{"compound": "Ta6Mo5Co", "space_group": "Immm, no. 71", "method": "DFT-r2SCAN", "remark": "metallic, and in good metals electrons carry most of the heat", "bulk-to-shear modulus ratio": 2.34, "vl [km s⁻¹]": 5.14, "speed of sound (transverse waves) [km s⁻¹]": 2.68, "Debye velocity [km s⁻¹]": 3.00, "ΘD [K]": 352, "lower limit of lattice thermal conductivity [W m⁻¹ K⁻¹]": 0.91}
{"compound": "Ba3RuN3", "space_group": "P63/m, no. 176", "method": "DFT-r2SCAN", "bulk-to-shear modulus ratio": 1.88, "vl [km s⁻¹]": 3.82, "speed of sound (transverse waves) [km s⁻¹]": 2.13, "Debye velocity [km s⁻¹]": 2.37, "ΘD [K]": 248, "lower limit of lattice thermal conductivity [W m⁻¹ K⁻¹]": 0.55}